r²SCAN ΔSCF predicts that an In atom (neighbours O at 2.13, 2.15, 2.24 and 2.26 Å; H at 1.86 Å; nearest metal Zn at 3.11 Å; 1.86 Å from the defect) at interstitial H (charge -1; as H on metal; nearest metals In at 1.9 Å, Zn at 1.9 Å, In at 2.3 Å, Ga at 3.1 Å and In at 3.3 Å) in a-InGaZnO4 (low density, 4.75 g/cc) (remark: not checked against measurements; a learned potential made the glass; usually not the lowest form at this charge; includes a lasting rearrangement of the glass; without the cell's charged background, about 0.2 eV higher per unit of positive charge) has an EB(In 3d) − ⟨EB(In 3d, defect-free film)⟩ of 0.47 eV.